DFT results

| Crystal | Space group | Functional | Remark | Result |
|---|---|---|---|---|
| Ge6Si5C3 | Cm | PET-OMAD-S (machine-learned potential) | - | volume 16.5 A^3/atom |
| SOBr2 | P2_1/m | MACE-MPA-0+D3(BJ) (machine-learned potential) | without LO-TO splitting | maximum zone-center phonon frequency (no LO-TO splitting) 1111 cm^-1 |
| Ga3AlNBi3 | Pmm2 | r2SCAN meta-GGA | - | enthalpy of formation 0.11 eV per atom |
| Hf3TiC2Se2 | P-3m1 | r2SCAN meta-GGA | - | enthalpy of formation -1.32 eV per atom |